DFT results

HgCd₂TeSe₂ in Cmc2₁ by r2SCAN+rVV10 → modulus of rigidity 13 GPa, Young's modulus of elasticity 37 GPa
ordered CaSe₀.₅S₀.₅ in R3m by r2SCAN+rVV10 → modulus of rigidity 40 GPa, Young's modulus of elasticity 97 GPa
Nb2CoAl3 in P4/mmm by DFT-r2SCAN → modulus of rigidity 94 GPa, Young's modulus of elasticity 235 GPa
ilmenite-type ZnGeO3 in R-3 by DFT-r2SCAN → modulus of rigidity 63 GPa, Young's modulus of elasticity 170 GPa
Li3Ta8Ir8Al3Sn5 in Pmm2 by DFT-PBEsol → modulus of rigidity 90 GPa, Young's modulus of elasticity 233 GPa
Li8Ti12B32I in R-3m by DFT-r2SCAN → modulus of rigidity 64 GPa, Young's modulus of elasticity 156 GPa
TaTe₄ (tantalum tetratelluride) in P4/ncc by r2SCAN+rVV10 → modulus of rigidity 26 GPa, Young's modulus of elasticity 64 GPa
2H-molybdenum(IV) telluride in P6₃/mmc by r2SCAN+D4 → modulus of rigidity 28 GPa, Young's modulus of elasticity 67 GPa
Sc₃₇Si₃₀S₇ in Immm by DFT-r2SCAN → modulus of rigidity 71 GPa, Young's modulus of elasticity 174 GPa
VMoN3 in Cmcm by DFT-r2SCAN → modulus of rigidity 136 GPa, Young's modulus of elasticity 348 GPa
Zr₂TiN₄ in Fd3̄m by DFT-r2SCAN → modulus of rigidity 108 GPa, Young's modulus of elasticity 279 GPa
SrCa₂GeI₂ in C2 by r2SCAN+rVV10 → modulus of rigidity 16 GPa, Young's modulus of elasticity 39 GPa
Ta₂WSb in P4/nmm by DFT-r2SCAN → modulus of rigidity 31 GPa, Young's modulus of elasticity 82 GPa
Ti2Mo7CuGe5C6 in P31m by DFT-r2SCAN → modulus of rigidity 85 GPa, Young's modulus of elasticity 222 GPa
Au2Ti6N5 in R-3m by DFT-r2SCAN → modulus of rigidity 111 GPa, Young's modulus of elasticity 286 GPa
Cu2HgO4 in P-1 by DFT-r2SCAN → modulus of rigidity 21 GPa, Young's modulus of elasticity 55 GPa